When the point defect Ru_{Ga} in GaP (1E20 defects/cc, defect charge +1, free-carrier scattering off) is calculated with PBEsol (partly with r2SCAN force constants) + T-matrix and Boltzmann transport (remark: the same calculation in r2SCAN missed its lab check on dopants that give free carriers; from a small supercell, whose images affect the defect strongly), the average inverse relaxation time for phonon-defect scattering at 0.5 THz (mass term only) is 0.0023 ns⁻¹, the average inverse relaxation time for phonon-defect scattering at 1 THz (mass term only) is 0.046 ns⁻¹, the average inverse relaxation time for phonon-defect scattering at 1.5 THz (mass term only) is 0.36 ns⁻¹, the average inverse relaxation time for phonon-defect scattering at 2 THz (mass term only) is 2.9 ns⁻¹ and the average inverse relaxation time for phonon-defect scattering at 3 THz (mass term only) is 14 ns⁻¹.